Calculated properties

## BaLaF5 (space group C2/c, monoclinic)
DFT-r2SCAN results
mean electronic relative permittivity: 2.475
long-wavelength refractive index (mean over directions): 1.573

## RbScC2S2O4 (space group P-1, triclinic)
DFT-r2SCAN results
mean electronic relative permittivity: 3.237
long-wavelength refractive index (mean over directions): 1.799

## Na3TeF (space group Pm-3m, cubic), +3.6% axial strain in the [111] direction
EV93 results
mean electronic relative permittivity: 3.858
long-wavelength refractive index (mean over directions): 1.964
birefringence (extraordinary less ordinary index): 0.029

## CsCuClBr (space group Cmcm, orthorhombic)
r2SCAN+D4 results
mean electronic relative permittivity: 3.428
long-wavelength refractive index (mean over directions): 1.851